Simulation summary

With r²SCAN+SOC, we obtain for tetragonal tungsten silicide (W5Si3) (space group I4/mcm, tetragonal) (remark: not checked against measurements) an electron-phonon coupling constant λ of 0.685, a transport electron-phonon coupling constant λ_tr (along a) of 0.652, a transport electron-phonon coupling constant λ_tr (along c) of 0.686 and a logarithmic average phonon energy ω_log of 16.3 meV.

Calculations on dissociation of adsorbed CN into C and N adatoms on the Si-terminated Mo3Si(110) surface with r²SCAN+rVV10//rev-vdW-DF2 (remark: the same calculation in rev-vdW-DF2 missed its lab check; the barrier may be too low, as DFT didn't follow the whole path) yield an activation barrier from the adsorbed reactant of 1.23 eV.

With ωB97X-D3(BJ), we obtain for gaseous LiBr⁺ (doublet, cation of: lithium bromide) a zero-point energy of 0.020 eV and a harmonic wavenumber of 329 cm-1.

Calculations on a Si atom (bonded to 1 O at 1.68 Å and 3 Si at 2.38 to 2.59 Å; 1.4 Å from the defect's centre; 0.4 Å into the Si0.75Ge0.25 from the interface) at an O vacancy (charge 0; 0.7 Å into the amorphous SiO2 from the interface) in a stack of SiO2/Si0.75Ge0.25(001) stack with the Si0.75Ge0.25 coherently strained to silicon with PBEsol ΔSCF on HSE06 geometries (remark: atoms' shifts narrowly missed their lab check; one small model of the interface; the alloy is an ordered stand-in; the frozen core made Si's shifts 12% too large in test molecules) yield a core-level Si 2p binding-energy shift (relative to the same atom without the defect) of -0.41 eV, an initial-state part of the Si 2p shift (relative to the same atom without the defect) of -0.07 eV and a final-state (screening) part of the Si 2p shift (relative to the same atom without the defect) of -0.34 eV.